Simulation summary

[r²SCAN] hexagonal Ni8AgIn3 (P-6m2, no. 187) (remark: doubtful: the average over energy may be far from the value at the Fermi level itself, and can even change the other way): density of states within about 0.4 eV of the Fermi energy = 0.954 states/eV per atom
[GGA-PBEsol] orthorhombic HfTa2VO8 (C222, no. 21), at p = 3 GPa: density of states within about 0.4 eV of the Fermi energy = 0.355 states/eV per atom, degree of spin polarisation around E_F = 82.14 %, largest single-site spin moment (m_max) = 2.148 μB
[GGA-PBEsol] monoclinic Sc5HfN6 (C2/m, no. 12), -1.5% axial strain in the [100] direction: density of states within about 0.4 eV of the Fermi energy = 0.120 states/eV per atom, energy relative to the unstrained structure = 3.428 meV atom⁻¹, uniaxial tensile stress (negative in compression) = -6.371 GPa
[HSE] triclinic Fe3Co6Ni2Pd4 (P1, no. 1) (remark: doubtful: the cells may be in different spin or electronic states, so their differences needn't come from the stated change): density of states within about 0.4 eV of the Fermi energy = 0.297 states/eV per atom, degree of spin polarisation around E_F = -28.53 %